{"formula": "InAgSSe", "sg": "P3m1, no. 156", "case": "on the lattice of AuInSSe", "xc": "DFT-LDA", "⟨vF⟩ [10⁵ m/s]": 2.922}
{"formula": "BiAsSTe2", "sg": "R3m", "case": "on the lattice of BiSbSTe2", "xc": "HSE06 hybrid DFT", "calculated direct band gap [eV]": 0.376}
{"formula": "Fe₂BSb", "sg": "P2₁, no. 4", "case": "+1.5% biaxial strain in the (001) plane", "xc": "r2SCAN meta-GGA", "density of states N(E) averaged over approximately EF ± 0.2 eV [states/eV per atom]": 0.446, "spin polarization near EF [%]": -42.20, "maximum spin magnetic moment on a single atom [μB]": 2.652}
{"formula": "Al₄TeSe₂S", "case": "ultrathin sheet", "xc": "PBE+D3(BJ)", "electron band mass [m_0]": 0.46}
{"formula": "Ga₅InAs₆", "sg": "P3m1, no. 156", "xc": "GFN1-xTB (tight binding)", "stiffness matrix element C44 [GPa]": 20.22, "polycrystalline Poisson's ratio ν (Hill average)": 0.305, "empirically estimated Vickers hardness [GPa]": 3.989, "polycrystalline longitudinal elastic wave velocity vl [km/s]": 4.253, "transverse elastic wave velocity in the polycrystal [km/s]": 2.251, "Debye temperature from elastic wave velocities [K]": 258.9}
{"formula": "ordered Cd₀.₂Zn₀.₈S", "sg": "I4̄m2, no. 119", "case": "+2% biaxial strain in the (110) plane", "xc": "GGA-PBE", "atomic volume [A^3/atom]": 21.6}
{"formula": "Co2TaNbO8", "sg": "C2/m", "xc": "PBE+U", "net magnetic moment μ [μB per atom]": 0.00}
{"formula": "Ni3CdGe4O8", "sg": "Pm", "xc": "GGA-PBEsol", "remark": "not the ground state", "density of states N(E) averaged over approximately EF ± 0.4 eV [states/eV per atom]": 0.365, "spin polarization near EF [%]": -63.78, "maximum spin magnetic moment on a single atom [μB]": 1.542}
{"formula": "Ga5AlAs6", "sg": "Cm", "xc": "GFN1-xTB (tight binding)", "remark": "without LO-TO splitting", "highest-frequency Γ mode without LO–TO splitting [cm-1]": 322}
{"formula": "double perovskite MoZnBa₂O₆", "xc": "r2SCAN meta-GGA", "calculated direct band gap [eV]": 2.734}
{"formula": "V₄N", "sg": "Pm3̄m, no. 221", "xc": "SevenNet-0 (machine-learned potential)", "formation energy from the elements [eV/atom]": -0.63}
{"formula": "NiCo₃Si₈", "sg": "Pm3̄m, no. 221", "case": "-4.5% biaxial strain in the (110) plane", "xc": "GGA-PBEsol", "density of states N(E) averaged over approximately EF ± 0.4 eV [states/eV per atom]": 0.272}
{"formula": "SnGeSi2O8", "sg": "P1", "xc": "GGA-PBEsol", "electron band mass [m_0]": 1.01}
{"formula": "MoIrO₅", "sg": "Amm2, no. 38", "xc": "GGA-PBE", "density of states N(E) averaged over approximately EF ± 0.2 eV [states/eV per atom]": 0.285}
{"formula": "HfSi₃C₄", "sg": "P3m1, no. 156", "case": "at 15 GPa", "xc": "GFN1-xTB (tight binding)", "calculated band gap [eV]": 0.96}
{"formula": "MgO₂", "sg": "R3̄m, no. 166", "xc": "GGA-PBEsol", "atomic volume [A^3/atom]": 10.0}